First-principles data

the aqueous cleavage of the Si-N bond of SiF3-NHSiH3 (a cluster model of silicon nitride) by H3PO4, 3 further explicit waters, etchant at 1 mol/L, an alternative to the lowest path found, associative path by LC-ωPBE-D3(BJ)/SMD//B3LYP-D4 (remark: this method missed its lab check; rough, as a constrained structure stands in for a saddle; ωB97M-V's Si-N barriers are far below those from measured etch rates) -> Gibbs energy barrier at 25 °C (largest rise from the reactants or any minimum reached first) 55.6 kJ/mol
the aqueous cleavage of the Si-O bond of SiF3-OSiH3 (a cluster model of SiO2) by water (helped by ethylenediamine), 3 further explicit waters, etchant at 1 mol/L, associative path by r²SCAN-D4/SMD//B3LYP-D4 (remark: this method missed its lab check; another path, with a much lower barrier, may be taken instead) -> Gibbs energy barrier at 25 °C (largest rise from the reactants or any minimum reached first) 43.6 kJ/mol, log10 of the Eyring rate per bond in s⁻¹ (25 °C, 1 mol/L of etchant) 5.2